Calculated properties

CuAl4 (space group R-3m) by DFT-HSE06 (remark: doubtful: it includes the strain energy of another functional's geometry) => heat of formation -0.05 eV per atom
Zr<sub>3</sub>C (space group C2/m) by HISS => atomic volume 19.2 Å3/atom
V5Cu (space group Cmmm) by DFT-HSE06 => atomic volume 12.9 Å3/atom
cubic antiperovskite Sr<sub>3</sub>SnO by PET-OMAD-S (machine-learned potential) => lowest optical-branch frequency at the BZ center (negative for an imaginary mode) 84.13 cm⁻¹
Zr<sub>4</sub>V<sub>2</sub>CN<sub>5</sub> (space group P3m1) by DFT-PBEsol => heat of formation -1.32 eV per atom
SrPb<sub>3</sub>Te<sub>4</sub> (space group Cmmm) by HLE17 (remark: doubtful) => electron effective mass 0.19 m0
CdSnSe<sub>2</sub> (space group P4/mmm), cell parameters taken from CdPbSe<sub>2</sub> by SCAN+rVV10 => density of states within about 0.2 eV of the Fermi energy 0.166 states/eV per atom, mean magnitude of the group velocity on the Fermi surface 7.414 10⁵ m/s
Ni<sub>7</sub>Hg (space group Fm-3m) by DFT-HSE06 => atomic volume 12.3 Å3/atom
RhPd5 (space group P4/mmm), -3% biaxial strain in the (100) plane, other dimensions held by DFT-PBEsol => density of states within about 0.2 eV of the Fermi energy 1.833 states/eV per atom, E<sub>strained</sub> − E<sub>unstrained</sub> 43.02 meV per atom, half-trace of the in-plane stress tensor (compression negative) -17.48 GPa
V6In2N (space group Fm-3m) by HISS => atomic volume 13.3 Å3/atom
Li<sub>5</sub>Cu<sub>3</sub> (space group P4/mmm) by DFT-r2SCAN => room-temperature resistivity 9.4 μΩ cm
Ru<sub>2</sub>Si<sub>3</sub> (diruthenium trisilicide) (space group P-3m1) by HSEsol => density of states within about 0.2 eV of the Fermi energy 0.426 states/eV per atom
Tl2In2Br5Cl (space group P1) by DFT-HSE06 (remark: doubtful: it includes the strain energy of another functional's geometry) => E<sub>mix</sub> (ref. TlInCl<sub>3</sub> and TlInBr<sub>3</sub>, both R3) -0.207 meV per atom
epsilon-tetramanganese nitride, at 6 GPa by HSE03 => density of states within about 0.2 eV of the Fermi energy 0.630 states/eV per atom, spin polarization near the Fermi level -83.74 %, maximum local spin moment 4.171 μ_B; vs observed: Mn4N (Pm-3m) at ambient pressure: ordered moment = 4 μB (for Mn, corner site)
YSc<sub>2</sub>S<sub>3</sub> (space group P-3m1) by DFT-PBEsol => heat of formation -2.06 eV per atom
Pb<sub>4</sub>GeS<sub>4</sub>Se (space group R3m) by DFT-HSE06 => heat of formation -0.47 eV per atom